DFT results

* Si: silicon with 1 C, 2 N and 1 H added, and 1 Si removed, in charge state +1, structure 1f3f2a: PBEsol E − E_start -0.62 eV